CuLaY₂ in P4/mmm | r2SCAN | nearest neighbours (Y–Cu): 2.99 Å | nearest neighbours (La–La): 3.50 Å
La2Cu3Zn4Al in P-4m2 | r2SCAN | nearest neighbours (Cu–Zn): 2.50 Å | nearest neighbours (Zn–Al): 2.54 Å | nearest neighbours (La–Cu): 3.20 Å
Al₆ScY in P6̄m2 | r2SCAN | nearest neighbours (Al–Al): 2.70 Å | nearest neighbours (Sc–Al): 2.98 Å | nearest neighbours (Y–Al): 3.02 Å
tetragonal GeMn₃ in I4/mmm | r2SCAN | nearest neighbours (Mn–Ge): 2.62 Å | nearest neighbours (Mn–Mn): 2.62 Å
TiMo2Sn in Ama2 | r2SCAN | nearest neighbours (Ti–Mo): 2.54 Å | nearest neighbours (Mo–Mo): 2.57 Å | nearest neighbours (Ti–Sn): 2.83 Å
Sr2BiGeSe5 in Cmc21 | r2SCAN+rVV10 | nearest neighbours (Ge–Se): 2.39 Å | nearest neighbours (Bi–Se): 2.73 Å | nearest neighbours (Sr–Se): 3.16 Å
Cs₃I₉Mo₂ in P6₃/mmc | r2SCAN+U+rVV10 | nearest neighbours (Mo–I): 2.78 Å | nearest neighbours (Cs–I): 3.96 Å
Al₁₂B₄FeMg₃O₃₆Si₄ in Pm | r2SCAN+U | nearest neighbours (B–O): 1.34 Å | nearest neighbours (Si–O): 1.61 Å | nearest neighbours (Al–O): 1.80 Å | nearest neighbours (Mg–O): 1.94 Å | nearest neighbours (Fe–O): 2.01 Å
CaPd2Si2 in P4/nmm | r2SCAN | nearest neighbours (Pd–Si): 2.45 Å | nearest neighbours (Ca–Pd): 3.17 Å
O₈RaSrY₄ in Pmc2₁ | r2SCAN | nearest neighbours (Y–O): 2.21 Å | nearest neighbours (Sr–O): 2.62 Å | nearest neighbours (Ra–O): 2.76 Å
CsEuS₄Ta in P2₁/m | r2SCAN+rVV10 | nearest neighbours (Ta–S): 2.26 Å | nearest neighbours (Eu–S): 2.95 Å | nearest neighbours (Cs–S): 3.45 Å
RhPd2Ga8 in C2/m | r2SCAN | nearest neighbours (Ga–Ga): 2.47 Å | nearest neighbours (Rh–Ga): 2.48 Å | nearest neighbours (Pd–Ga): 2.61 Å
K2BiIO6 in Fm-3m | r2SCAN | nearest neighbours (I–O): 1.89 Å | nearest neighbours (Bi–O): 2.30 Å | nearest neighbours (K–O): 2.97 Å
BaMg2In2 in P4/mmm | r2SCAN | nearest neighbours (Mg–In): 2.98 Å | nearest neighbours (Ba–In): 3.73 Å
AlNbNi₆ in P4/mmm | r2SCAN | nearest neighbours (Ni–Al): 2.50 Å | nearest neighbours (Ni–Ni): 2.50 Å | nearest neighbours (Nb–Ni): 2.54 Å
FeH₂LiO₁₀P₂V in P1 | r2SCAN+U | nearest neighbours (H–O): 0.97 Å | nearest neighbours (P–O): 1.52 Å | nearest neighbours (V–O): 1.87 Å | nearest neighbours (Li–O): 1.91 Å | nearest neighbours (Fe–O): 1.93 Å
ClGaO₃Sr₂ in P4/nmm | r2SCAN | nearest neighbours (Ga–O): 1.87 Å | nearest neighbours (Sr–O): 2.45 Å | nearest neighbours (Sr–Cl): 2.99 Å
GaIn₂Sc₃ in P4/mmm | r2SCAN | nearest neighbours (Sc–Ga): 2.93 Å | nearest neighbours (Sc–In): 3.13 Å
Bi₂HgSr₂ in Cmc2₁ | r2SCAN+rVV10 | nearest neighbours (Hg–Bi): 2.96 Å | nearest neighbours (Sr–Bi): 3.31 Å
Al₂Ca₅Sb₆ in Pbam | r2SCAN+rVV10 | nearest neighbours (Al–Sb): 2.67 Å | nearest neighbours (Ca–Sb): 3.14 Å
Fr2LiSbAt6 in Fm-3m | r2SCAN+rVV10 | nearest neighbours (Li–At): 3.02 Å | nearest neighbours (Sb–At): 3.09 Å | nearest neighbours (Fr–At): 4.32 Å
Ta3MnGa2C2 in P3m1 | r2SCAN | nearest neighbours (Mn–C): 2.08 Å | nearest neighbours (Ta–C): 2.14 Å | nearest neighbours (Mn–Ga): 2.66 Å | nearest neighbours (Ta–Ga): 2.80 Å
FeMnZr in Imma | r2SCAN | nearest neighbours (Fe–Fe): 2.49 Å | nearest neighbours (Mn–Fe): 2.53 Å | nearest neighbours (Zr–Fe): 2.94 Å
B₂N₃Ni₂Sc₃ in I4/mmm | r2SCAN | nearest neighbours (B–N): 1.44 Å | nearest neighbours (Ni–B): 2.05 Å | nearest neighbours (Sc–N): 2.13 Å